Calculated properties

| crystal | system | functional | remark | result |
|---|---|---|---|---|
| the gas-phase ligand exchange AlF3 + TiCl4 → AlClF2 + TiCl3F | - | CCSD(T)//ωB97X-D3(BJ) | not checked against measurements | 298 K reaction enthalpy 10.7 kJ/mol |
| gaseous IrI(CO)⁺ | doublet, cation of: carbonyliodoiridium | ωB97X-D3(BJ) | - | zero point energy (ZPE) 0.252 eV |